First-principles data

amorphous InGaZnO4 quenched at 3 K/ps, O atom (bonded to 2 In and 1 Ga at 1.84 to 2.13 Å), defect-free, melt-quenched sample 7 by LAK on r2SCAN geometries (remark: such values missed their lab check; a learned potential made the glass) -> ¹⁷O quadrupole coupling C_Q (eQV_zz/h) 4.71 MHz